{"compound": "Ag1 Al1 O8 S1 Se1", "space_group": "C2/m", "system": "C2/m ordered phase, 100% dissimilar pairs", "method": "DFT-PBEsol", "ΔE relative to the Cm configuration [meV/atom]": -2.555}
{"compound": "Ag2 Ba1 S3 Se1 Si1", "space_group": "Cmm2", "method": "mBEEF", "remark": "doubtful: it includes the strain energy of another functional's geometry", "ΔE relative to the Cm configuration [meV/atom]": 1.565}
{"compound": "Sn2S3Se", "space_group": "P-1", "method": "DFT (LDA)", "remark": "doubtful: it includes the strain energy of another functional's geometry", "ΔE relative to the Cm configuration [meV/atom]": -1.995}
{"compound": "Au3 In2 Ni2 Pd2", "space_group": "P1̄", "system": "P1̄ ordered phase, 43% dissimilar pairs", "method": "HSEsol+SOC", "remark": "doubtful: it includes the strain energy of another functional's geometry", "ΔE relative to the Cm configuration [meV/atom]": -21.58}